Calculated properties

With PBEsol+SOC, we obtain for MnIr5 (Cmmm) a net magnetic moment of 0.30 μB per atom.
With r2SCAN+D3(BJ), we obtain for ordered Hf0.8Zr0.2Se2 (C2/m, no. 12) a volume of 25.2 Å³ per atom.
Calculations on the (100) AgCuAu2Sn2 surface (Immm, no. 71) (6.0 Å thick film) with PET-OMat-S (machine-learned potential) yield a surface energy of 0.65 J/m².
Calculations on MgAgInSe3 (Cm, no. 8) with optB88-vdW (remark: doubtful: the gap is so narrow that the bands may be inverted) yield a mean electron effective mass of 0.09 electron masses.
With HSE12s, we obtain for the (11-20) Zr4GaSnC2 surface (P-6m2, no. 187) (5.0 Å thick film) a work function of 3.32 eV.
With DFT (PBEsol), we obtain for Si substituting for P in chalcopyrite CdGeP2 (I-42d) (1 in 16) a substitution energy of 1.37 eV.
With DFT (r2SCAN), we obtain for a (101)-oriented slab of Hf3Zn2In (approximately 12 Å in thickness, {301}-oriented in the parent tetragonal frame, silver in place of the outermost zinc) a work function of 3.80 eV.
Calculations on the (11-20) Ba2PtSi surface (R3m, no. 160) (8.6 Å thick film) with BEEF-vdW (remark: doubtful: it includes the strain energy of another functional's geometry) yield a surface energy of 0.52 J/m².
With r2SCAN+rVV10, we obtain for Na2BiSbTe4 (P2/m, no. 10) a calculated widest gap near the Fermi level of 1.141 eV and a calculated gap between filled and empty levels of 1.141 eV.
Calculations on Ni substituting for Hf in rock-salt HfC (Fm-3m) (1 in 16) with MS-PBEl (remark: doubtful: it includes the strain energy of another functional's geometry) yield a substitution energy of 5.76 eV.
Calculations on Cs2Li2SeS (P-1, no. 2) with hybrid DFT (HSE06) yield a volume of 37.4 Å³ per atom.
Calculations on YMnSiN (P4/nmm, no. 129) with vdW-DF2 yield a calculated band gap of 0.00 eV.
With r2SCAN+D3(BJ)-ATM, we obtain for a neutral Ag vacancy (site 1 of 2) in Mg5LaAg4 (P4/mmm) (40-atom cell, from the pure elements) a formation energy of 0.87 eV.
Calculations on the (100) D023 ZrAl3 surface (8.0 Å thick film) with DFT (r2SCAN) yield a mean distance to the nearest neighbour of 2.819 Å, a distance between the film's outermost nuclei of 6.285 Å and a shortest distance between two atoms of 2.776 Å.
Calculations on a neutral missing scandium atom (v_Sc) in Sc2ZrO (Cmmm, no. 65) (36 atoms per supercell, pure elements as reference) with hybrid DFT (HSE06) (remark: doubtful: it includes the strain energy of another functional's geometry) yield a formation energy of 2.45 eV.
With DFT (LDA), we obtain for a neutral Si vacancy (site 8 of 9) in SnGe4Si9 (R3m) (42-atom cell) a density of states within about 0.4 eV of the Fermi level of 0.132 states/eV per atom.
With r2SCAN+SOC, we obtain for WRh3 (I4/mmm, no. 139) a density of states within about 0.2 eV of the Fermi level of 0.677 states/eV per atom.
With DFT (r2SCAN), we obtain for a (11-20) film of AgCu2 (about 8 Å thick ({211} on the underlying cubic axes), with Pt for the outermost Ag) a density of states within about 0.2 eV of the Fermi level of 0.265 states/eV per atom.
Calculations on ordered Ta0.25Nb0.75Se2 (Imm2, no. 44) with rev-vdW-DF2 yield a density of states within about 0.4 eV of the Fermi level of 0.716 states/eV per atom and an energy of mixing from TaSe2 and NbSe2 in the P63/mmc structure of -1.171 meV/atom.
Calculations on O substituting for N (4-fold site) in NaN3 (R-3m) (1 in 39) with DFT (PBEsol) (remark: doubtful: the cell's symmetry or starting geometry may have kept it from a lower structure) yield a substitution energy of 0.92 eV.
With DFT (PBEsol), we obtain for a neutral missing nitrogen atom (v_N) (next to 3 Hf and 3 Zr) in HfZr2TiN4 (P3m1, no. 156) (simulation box of 32 atoms) a density of states within about 0.4 eV of the Fermi level of 0.334 states/eV per atom.
With DFT (PBEsol), we obtain for oxygen substituting for boron (O_B) in Hf4BC3 (Pm-3m, no. 221) (1 out of 4) a substitution energy of -5.59 eV.
Calculations on the (110) GaGe2Sb surface (I-42d, no. 122) (4.2 Å thick film) with DFT (LDA) (remark: doubtful: it includes the strain energy of another functional's geometry) yield a surface energy of 0.80 J/m².
Calculations on a neutral missing lead atom (v_Pb) (next to 1 S and 5 Se) in Pb8SSe6Te (Cmmm, no. 65) (32 atoms per supercell, pure elements as reference) with TPSS (remark: doubtful: it includes the strain energy of another functional's geometry) yield a formation energy of 2.40 eV.